Simulation summary

We ran DFT (r2SCAN) on Mn3FeN (Pm-3m, cubic) and found that its mean Bader atomic volume of manganese is 11.7 Å3, its mean Bader atomic volume of iron is 15.5 Å3 and its mean Bader atomic volume of nitrogen is 9.2 Å3. We ran DFT (r2SCAN) on Mg4Pd5Zn (P4/mmm) and found that its mean Bader atomic volume of magnesium is 5.5 Å3, its mean Bader atomic volume of palladium is 23.9 Å3 and its mean Bader atomic volume of zinc is 11.5 Å3.